DFT results

Q: What does DFT-r2SCAN give for Zr3VCo2 (No. 42)?
A: The mean distance from Zr to its 15 nearest neighbours is 3.061 Å.